{"formula": "α-cristobalite SiO2(101) with 4.9 single silanols per nm²", "case": "band of the Si-O stretch of OH bonded to Si (mixed with the bend of OH bonded to Si; motion of the slab's own bonds; one mode per cell) at the reacting site before the step O-Hf(OMe)3* + H2S → O-Hf(OMe)2(SH)* + MeOH (earlier: Hf(OMe)4 monomer binds at O-H and loses OMe as MeOH), 1.6 nm² cell", "xc": "r2SCAN+rVV10", "remark": "not checked against measurements", "IR intensity per cell from the dynamic dipole normal to the surface [km/mol]": 1.0}
{"formula": "Si(100)-(2×1):H with one H bonded to each Si of every dimer", "case": "band of the symmetric C-H stretch of CH2 bonded to two C (mixed with the symmetric C-H stretch of CH2 bonded to C and Si; one mode per cell) at the reacting site after the step Si-H* + Si(nPr)(OMe)3 → Si-Si(nPr)(OMe)2* + MeOH, 1.2 nm² cell", "xc": "rev-vdW-DF2", "remark": "not checked against measurements; the product may have lower forms", "IR intensity per cell from the dynamic dipole normal to the surface [km/mol]": 10}
{"formula": "clean Ru(0001) surface", "case": "band of the skeletal bend at C bonded to O and Ru (mixed with the skeletal bend at Ru bonded to C and 9 Ru; 2 modes per cell) at the reacting site after the step Ni(CO)4 → Ni(CO)3* + CO*, 1.0 nm² cell", "xc": "rev-vdW-DF2", "remark": "not checked against measurements; the product may have lower forms", "IR intensity per cell from the dynamic dipole normal to the surface [km/mol]": 0.0}
{"formula": "clean Mo(110) surface", "case": "band of the rock of CH3 bonded to C (the highest in wavenumber of 3 such; one mode per cell) at the reacting site after the step AlMe2(OiPr) → AlMe(OiPr)* + Me*, 1.1 nm² cell", "xc": "rev-vdW-DF2", "remark": "not checked against measurements; the product may have lower forms", "IR intensity per cell from the dynamic dipole normal to the surface [km/mol]": 5.8}
{"formula": "β-Si3N4(0001) surface terminated with 6.0 NH2 and 6.0 NH per nm²", "case": "band of the N-H stretch of hydrogen-bonded NH bonded to two Si (one mode per cell) at the reacting site after the step N-H* + HfI4 → N-HfI3* + HI, 1.5 nm² cell", "xc": "PBEsol", "remark": "not checked against measurements; the product may have lower forms; rough, from few k-points", "IR intensity per cell summed over both in-plane directions [km/mol]": 1700}
{"formula": "pristine MgO(100)", "case": "band of the antisymmetric deformation of CH3 bonded to Mg and Si (mixed with the antisymmetric deformation of CH3 bonded to N; antisymmetric deformation of CH3 bonded to Si; 3 modes per cell) at the reacting site after the step SiMe3(NMe2) → SiMe3* + NMe2*, 1.4 nm² cell", "xc": "rev-vdW-DF2", "remark": "not checked against measurements; the product may have lower forms", "IR intensity per cell from the dynamic dipole normal to the surface [km/mol]": 2.6}
{"formula": "amorphous InGaZnO4 with 6.9 OH per nm²", "case": "band of the skeletal bend at Al bonded to four O (mixed with the Ga-O stretch of O bonded to Al, Ga and Zn; the higher in wavenumber of 2 such; one mode per cell) at the reacting site after the step O-AlMe(OiPr)* + H2O → O-Al(OH)(OiPr)* + CH4 (earlier: AlMe2(OiPr) monomer binds at O-H and loses Me as CH4), 1.2 nm² cell", "xc": "PBEsol", "remark": "not checked against measurements; one small patch, and a learned potential made the glass; the product may have lower forms; less sure, as it couples to atoms that were held", "IR intensity per cell from the dynamic dipole normal to the surface [km/mol]": 36}
{"formula": "hydroxylated monoclinic HfO2(-111), with 2.3 terminal OH and 2.3 bridging OH per nm²", "case": "band of the wag of CH2 bonded to two C (mixed with the bend of CH bonded to two C and Ru; C-C stretch of CH bonded to two C and Ru; one mode per cell) at the reacting site after the step O-H* + Ru(EtCp)(dmpd) → O-Ru(EtCp)* + Hdmpd (dmpd = 2,4-dimethylpentadienyl), 1.3 nm² cell", "xc": "PBEsol", "remark": "not checked against measurements; the product may have lower forms", "IR intensity per cell from the dynamic dipole normal to the surface [km/mol]": 3.8}
{"formula": "clean Rh(111) surface", "case": "band of the in-plane vibration of H bonded to three Rh (the higher in wavenumber of 2 such; one mode per cell) at the reacting site before the step Cl* + H* → HCl (earlier: HCl dissociates at a bond to H), 1.0 nm² cell", "xc": "r2SCAN+rVV10", "remark": "not checked against measurements", "IR intensity per cell from the dynamic dipole normal to the surface [km/mol]": 0.0}